LiAuGa in P63/mmc / DFT (r2SCAN) / theoretical density: 9.42 g cm⁻³ / energy relative to competing phases: -42 meV/atom / cohesive energy: 3.11 eV atom⁻¹ / electronic density of states at the Fermi level N(E_F): 0.27 per eV per atom
orthorhombic copper gallium telluride in Pna21, no. 33 / r2SCAN+rVV10 / volume: 26.9 A^3/atom
triclinic Ga4P4Se3S13 in P1, no. 1 / r2SCAN+rVV10, averaged at 300 K / mean hole effective mass m_h*: 0.94 m₀
tetragonal BaOs2B2 (barium osmium boride) in I4/mmm, no. 139 / r2SCAN+rVV10, from the optical spectrum / plasma frequency of the Drude term: 3.39 eV
rhombohedral Cs3AuTe2 (cesium gold telluride) in R-3c, no. 167 / r2SCAN+rVV10 / energy relative to competing phases: 1 meV/atom
rhombohedral NaSmSe2 (sodium samarium selenide) in R3m, no. 160 / r2SCAN+rVV10 (remark: 4f moments left out) / magnetic moment per atom: 0.00 μB/atom
triclinic Na2Te5 (sodium telluride) in P-1, no. 2 / r2SCAN, of the electrons alone, at long wavelengths / birefringence magnitude: 2.145 / real part of the refractive index: 4.140
orthorhombic lanthanum iodide in Cmcm, no. 63 / r2SCAN+D4 / magnetic moment per atom: 0.00 μB/atom